With r2SCAN+rVV10, we obtain for a free-standing (-111) slab of monoclinic (P21/c) Hf0.5Zr0.5O2 with 6 cation layers (alternating Hf/Zr cation planes, unpassivated, 1 Be_Hf + 1 V_O per 44 Å² surface cell, dopants in the subsurface (second) cation layer) (remark: this method missed its lab check; includes a move of the O vacancy to the surface) a Be segregation energy from the middle of the slab, negative values favourable of -0.693 eV per Be. With optB88-vdW on rev-vdW-DF2 geometries, we obtain for an ordered monolayer of the thiol C10H5F17S (R-SH → RS* + ½ H2, R = 1H,1H,2H,2H-perfluorodecyl) on (0001) face of bare titanium (remark: not checked against measurements; r2SCAN+rVV10's magnetism here may be an artefact; a small difference, which magnifies errors; at one density or more, without spin, though the layer may be magnetic) a reaction energy per additional molecule as coverage goes from 2.25 to 2.69 nm⁻² (negative if favourable) of -4.1 eV and a reaction energy per additional molecule as coverage goes from 2.69 to 3.37 nm⁻² (negative if favourable) of -2.9 eV. Calculations on gaseous SnH(NMe2) (name: (dimethylamido)hydridotin) with G0W0@ωB97X-D3(BJ)//ωB97X-D3(BJ) (remark: not checked against measurements) yield a binding energy of the occupied level numbered 2 from the HOMO, degenerate sets counted once of 8.6 eV, a binding energy of the occupied level numbered 3 from the HOMO, degenerate sets counted once of 11.2 eV, a binding energy of the occupied level numbered 4 from the HOMO, degenerate sets counted once of 13.1 eV, a binding energy of the occupied level numbered 5 from the HOMO, degenerate sets counted once of 13.8 eV, a binding energy of the occupied level numbered 6 from the HOMO, degenerate sets counted once of 14.1 eV and a binding energy of the occupied level numbered 7 from the HOMO, degenerate sets counted once of 15.1 eV. With r2SCAN+rVV10, we obtain for a parallel bilayer of CdI2-type ZnBr2 on PtSe2 in AbC CaB stacking (bottom-up stacking notation, uppercase anions, strained into a commensurate 1×1 cell) (remark: not checked against measurements) a ΔE relative to AbC AbC stacking of 61.91 meV per unit cell, an interlayer distance between facing atomic planes of 3.866 Å and an electrostatic potential difference (vacuum above minus vacuum below) of 82.1 mV. With PBE0-D3(BJ)/SMD//B3LYP-D4, we obtain for Ti–N bond cleavage in Ti(OH)3-NHTi(OH)3 (a cluster model of an oxidized titanium nitride surface) by OH⁻ in aqueous solution (extra explicit H2O: 3, etchant: 1 mol/L, reaction type: hydrolysis) (remark: this method missed its lab check; the change with temperature is unreliable; the metal has fewer neighbors than in many solids, so may react far more easily than its film; the metal may hold too few waters; ωB97M-V's barriers on metals are below measured ones; forms with a further bridge, which can be much lower, were left out) a log10 of the per-bond transition state theory rate in s⁻¹ at 80 °C in 1 M etchant of 12.1. With PBEsol on HSE06 geometries, we obtain for Na on Mg's site next to Na on Mg's site in MgO (Fm-3m) (charge 0, spin 1, about D2h symmetry, nucleus: Mg with 6 O at 2.03 to 2.12 Å, 2.05 Å from the atom with the most spin, mean of 4 alike) (remark: HSE06, which gave the structure, may spread the hole too far; not a gapped ground state in this method) a ²⁵Mg NQCC of -4.05 MHz and a ∫(ρ↑ − ρ↓) dV over the atom's Voronoi cell of -0.001 electrons. With LAK with a full core hole on r2SCAN geometries, we obtain for an O atom (neighbours Ga at 2.00 Å (which has 4 O), In at 2.15 Å (5 O), In at 2.24 Å (6 O), In at 2.39 Å (6 O); 2.19 Å from the defect) at an O vacancy (charge +2; the missing O was bonded to 1 In and 3 Ga; nearest metals Ga at 2.2 Å, Ga at 2.3 Å, Ga at 2.3 Å, In at 2.7 Å and Ga at 3.0 Å) in amorphous In-Ga oxide (In:Ga = 1:1) (remark: such values missed their lab check; a learned potential made the glass) an O K-edge NEXAFS onset shift referenced to the same atom without the defect of 0.19 eV and an E_centroid(with defect) − E_centroid(without defect) for the same atom's O K-edge absorption of -0.02 eV. Calculations on the reaction Al* + 3 F* + 2 CH3COOH(g) → Al vacancy + AlF(CH3COO)2(g) + 2 HF(g) at a top Al atom (originally bonded to 3 F and 3 O) on (0001) surface of fluorinated α-Al2O3, 10.2 F atoms/nm² (rebuilt surface geometry, in-plane cell area 1.37 nm²) with rev-vdW-DF2//r2SCAN+rVV10 (remark: r2SCAN+rVV10 missed its lab check on which materials etch; the surface has many rebuilt forms, and lower ones may exist) yield a ΔE_overall per atom removed of 3.78 eV. Calculations on TaAl3 (I4/mmm) (D022 lattice held at a constant hydrostatic pressure of 4 GPa and strained in tension along [100], other stresses relaxed, stress and strain counted from the state at pressure) with DFT-r2SCAN (remark: past the first instability in r2SCAN) yield a lateral strain ε_lat parallel to [010] at 13.8% axial extension of -5.6 %, a lateral strain ε_lat parallel to [010] at 14.6% axial extension of -6.2 %, a lateral strain ε_lat parallel to [010] at 15% axial extension of -6.7 %, a lateral strain ε_lat parallel to [010] at 15.6% axial extension of -7.4 %, a lateral strain ε_lat parallel to [010] at 16.2% axial extension of -9.7 % and a lateral strain ε_lat parallel to [010] at 17.5% axial extension of -19.2 %. With LDA on PBEsol geometries, we obtain for Zn randomly substituted for Mo in Mo (Im-3m) (c = 6.0/100 per lattice site) a density of states at the Fermi level of 0.59 states/(eV atom). With rev-vdW-DF2, we obtain for the reaction H2* → 2 H* on Si-terminated tetragonal WSi2(112) precovered with 4.8 CH per nm² (simulation cell of 1.24 nm² in the surface plane) (remark: this method missed its lab check on clean surfaces' barriers; the surface itself rearranges; it binds differently on the clean surface) a difference in gas-referenced transition-state energy between the covered and clean surfaces (covered − clean) of -0.03 eV. With HSE06-D3(BJ)//r2SCAN+rVV10, we obtain for the ligand transfer F* + SnCl4 → Cl* + SnFCl3, which hands Cl to a top Zn atom (originally bonded to 5 F) on (110) surface of ZnF2 (lateral cell area of 1.65 nm²) (remark: not checked against measurements; the product has a lower form) a ΔE_rxn (separated reactants → separated products) of 0.62 eV and a desorption energy (E_des) of the gas-phase product of 2.14 eV. With transition-state theory with Eckart tunneling on PW6B95-D3(BJ)//ωB97X-D3(BJ), we obtain for the reaction of MoOCl3 with Si2Cl6 to form MoO(SiCl3)Cl2 and SiCl4 in the gas phase (remark: not checked against measurements) a log10 k_HPL at 100 °C (k in cm³/molecule/s) of -37.7, a log10 k_HPL at 200 °C (k in cm³/molecule/s) of -33.2, a log10 k_HPL at 300 °C (k in cm³/molecule/s) of -30.2 and a log10 k_HPL at 400 °C (k in cm³/molecule/s) of -28.1. Calculations on the reaction CH2* → CH* + H* on Al-terminated Ni2Al3(10-11) with rev-vdW-DF2 (remark: this method missed its lab check) yield an intrinsic activation energy of the surface step, from the adsorbed reactant of 1.22 eV. With RPBE, we obtain for Mg dopant at the coincident-lattice interphase boundary between Ru(0001) and body-centred cubic Ta(110) (1 solute per 0.76 nm², 6:5 surface unit cell match, twist angle 19.5°, Ta strain 0.2% and -1.8%) (remark: the same calculation in r2SCAN missed its lab check; an idealized interface, with no sites tried inside the Ta; the conductor would break within itself first) a solute-induced change in the work of separation per solute atom in the Rice-Wang model, solute on the Ta side after fracture (negative = embrittling) of -0.75 eV. With DFT (LDA), we obtain for Hf0.5Zr0.5O2:Al,Gd (antipolar Pbca, Al = 3.12% of cations, Gd = 3.12% of cations, compensating V_O = 1.56% of O sites) (relaxed lattice parameters and positions (zero stress), one Hf15Zr15AlGdO63 SQS, no configurational averaging) (remark: not checked against measurements) an energy difference from the polar Pca2_1 phase, E − E(Pca2_1) of -18.3 meV per formula unit. With DFT-r2SCAN, we obtain for a Ga atom (bonded to 4 O; 2.54 Å from the defect) at an O vacancy (charge +2; the missing O was bonded to 2 Ga and 1 Zn; nearest metals Ga at 2.1 Å, Zn at 2.1 Å, Ga at 2.5 Å, Zn at 2.8 Å and Ga at 3.1 Å) in amorphous Ga-Zn-O with Ga:Zn = 2:1 (remark: such values missed their lab check; a learned potential made the glass; includes a lasting rearrangement of the glass) a gallium-71 quadrupolar coupling C_Q of 22.6 MHz and an electric-field-gradient (EFG) asymmetry η of 0.76. With RPBE//rev-vdW-DF2, we obtain for the elementary step SiH2Cl2* → SiHCl2* + H* on the Si termination of NiSi2(111) at 15.6 nm⁻² Ni precoverage (simulation cell of 1.15 nm² in the surface plane) (remark: an adsorbed state may be short-lived; it may split as it lands; the top lies below the separated reactants or products) an intrinsic activation energy of the surface step, from the adsorbed reactant of 0.08 eV. With r2SCAN + one-dimensional multiphonon theory with HSE06 coupling, we obtain for a nearest-neighbor V_In–Ga_In pair in c-In2O3 (on In bonded to 6 O at 2.19 Å on average and In bonded to 6 O at 2.19 Å on average, magnetization 2 μB per cell at charge +1 and 1 μB per cell at charge 0) (remark: the same atoms are lower as another defect; the host also self-traps holes; such values missed their lab check badly, and real capture can be far faster) a hole capture cross section by direct multiphonon emission at 300 K for the defect in charge state 0 of 6.9e-16 cm². Calculations on an AbA–BcB–CaC–BcB–AbA–BcB-stacked 6-layer MoS2 slab (site order: bottom to top, uppercase = anion) with rev-vdW-DF2 (remark: not checked against measurements) yield an a (constrained to the monolayer lattice constant aML) of 3.163 Å, an electrostatic potential difference (vacuum above minus vacuum below) of -63.2 mV and a 2D sheet polarization normal to the plane (positive toward the top) of -0.560 pC/m. Calculations on the surface reaction AlI3(ads) → AlI2(ads) + I(ads) on IrAl(110) (Al/Ir termination, Al precoverage 3.9 nm⁻²) (simulation cell of 1.02 nm² in the surface plane) with rev-vdW-DF2 (remark: this method missed its lab check on clean surfaces' barriers) yield a saddle-point energy with respect to the gaseous reactant of -2.38 eV and a difference in gas-referenced transition-state energy between the covered and clean surfaces (covered − clean) of 0.85 eV. With HSE06 on r2SCAN+rVV10 geometries, we obtain for monoclinic P21/c Hf0.5Zr0.5O2 co-doped with Si (6.25%) and Ce (6.25%) on the cation sublattice (relaxed lattice parameters and positions (zero stress), one Hf14Zr14Si2Ce2O64 SQS, no configurational averaging) (remark: not checked against measurements; the monoclinic phase is strongly distorted) a calculated band gap Eg (counting any defect levels) of 4.0 eV. Calculations on cleavage through a sheet of interstitial C in the (111) plane of Ir (Fm-3m) (3.91 C per nm² or 1 per 4 primitive cells of the plane, neutral cell, cut between atomic planes 2.22 Å apart) with PBEsol on rescaled r2SCAN geometries (remark: not checked against measurements) yield a change in relaxed work of separation per C atom (bulk-to-surface segregation energy, negative if embrittling) of -1.99 eV, a relative change in relaxed work of separation with respect to the pure crystal of -23.6 % and a Griffith work of fracture after relaxation (both fracture surfaces together) of 4.07 J/m². Calculations on a surface Al atom (bonded to 6 Al, and to 2 Co of the adsorbate; 0.7 Å above the adsorbate-free surface's top heavy atom) beside the adsorbed product of the step CCTBA → CO* + C11H10Co2O5* (CCTBA dissociates at its Co-C bond) on clean (111) surface of aluminum (areal coverage of 0.91 per square nanometer) with r2SCAN+rVV10 (remark: the product may have lower forms) yield a smallest bonded Al–Al distance of 2.82 Å, a longest Al-Al bond distance of 2.93 Å, a length of the shortest aluminum–cobalt bond to the adsorbate of 2.81 Å and a distance from Al to its farthest bonded Co neighbour in the adsorbate of 2.86 Å. Calculations on Fe migration by the vacancy mechanism in Ti2AlC (P63/mmc) (on Al's site, paired with a vacancy of Al) with RPBE on r2SCAN geometries (remark: not checked against measurements) yield a binding energy of the solute–vacancy pair (positive values mean binding) of 0.12 eV. Calculations on a C dangling bond (backed by three Si) with added OH near the interface of Al2O3 on 4H-SiC(0001) (1.0 Å into the 4H-SiC from interface 2, the C face, (000-1), of 4H-SiC against Al2O3) with DFT-r2SCAN (remark: one site in one model; the site was built around H, so may be tight; a lower structure may be missing; includes a wider rearrangement of the stack; involves a charge that breaks a bond of the interface's own; its depth differs with its charge; not checked against measurements) yield a passivation reaction energy (negative if exothermic) exchanging atoms with O2 molecules and H2 molecules (Fermi level at mid-gap of 4H-SiC) of -4.30 eV and a ΔEr of passivation by H2O releasing 1/2 H2 (ΔEr < 0 exothermic), EF = midgap of 4H-SiC of -1.81 eV. With r2SCAN+rVV10//rev-vdW-DF2, we obtain for the reaction IrF6* → IrF5* + F* on Si-terminated IrSi(011) (axes b < a < c) precovered with 7.6 Cl per nm² (1.57 nm² cell) (remark: the same calculation in rev-vdW-DF2 missed its lab check on clean surfaces' barriers; the barrier may be too high, as the path starts above the reactants' lowest state; the layer rearranges into a higher form than its reference, and a lower one may exist; the saddle is mainly another motion than the bond's breaking; the clean surface's value is doubtful) a difference in gas-referenced transition-state energy between the covered and clean surfaces (covered − clean) of 2.22 eV. With DFT-HSE06, we obtain for a nearest-neighbor H_i–Ge_Y pair in bixbyite Y2O3 (most stable configuration of each charge state) (remark: the pair may not be bound; not checked against measurements) a lowest of the three principal elastic dipole components, charge -2, Fermi level pinned to the VBM (positive = lattice dilation) of 6.1 eV, a middle of the three eigenvalues of the elastic dipole P, charge state q = -2, Fermi level pinned at the VBM, P > 0 for expansion of 11.2 eV and a maximum eigenvalue of the elastic dipole tensor Pij for q = -2 and EF = E_VBM (positive = expansive) of 13.4 eV. With DLPNO-CCSD(T)/CBS//B3LYP-D4 plus ωB97M-V/SMD solvation, we obtain for the aqueous-phase reaction between HOCl and Si(GeH3)4 forming HCl and Si(GeH3)3(OGeH3) (1 molar in pure water, molecules treated as undissociated, explicit solvent omitted) (remark: checked against only a few measurements) a Gibbs free energy of reaction at 25 °C of -314.6 kJ/mol. Calculations on the band of the skeletal bend at N bonded to two C and two Rh (mixed with the rock of CH3 bonded to N; symmetric Rh-N stretch of N bonded to two C and two Rh; one mode per cell) at the reacting site after the step SiMe3(NMe2) → SiMe3* + NMe2* on clean (111) surface of rhodium (lateral cell size 1.0 nm²) with rev-vdW-DF2 (remark: not checked against measurements; the product may have lower forms) yield an infrared band strength per cell for out-of-plane polarisation of 0.0 km/mol. With rev-vdW-DF2, we obtain for an ordered monolayer of the carboxylic acid C13H23F3O2 (R-COOH → RCOO* + ½ H2, R = 12,12,12-trifluorododecyl) on (100) face of bare copper (grafting density 3.94 molecules/nm², 1 per simulation cell) (remark: not checked against measurements) a reaction energy per molecule relative to the uncoated surface and gas-phase molecules (negative = favorable) of -1.91 eV, an areal reaction energy ΔE/A (uncoated surface and gas as reference, ΔE < 0 favorable) of -7.5 eV/nm² and a work function Φ of the uncoated substrate of 4.82 eV. With r2SCAN+rVV10 on r2SCAN geometries, we obtain for the recoil ejection of Ge from the surface of p(2×2)-reconstructed clean Ge(100) with buckled dimers (θ_kick = 50° (outward normal = 0°), random open azimuth, outermost Ge held to the surface by 3 Ge-Ge bonds, 1.28 nm² lateral cell, 0 K) (remark: the same calculation in r2SCAN missed its lab check on differences between elements' cohesive energies) a single-point removal energy of neutral Ge with no geometry optimization of 5.29 eV.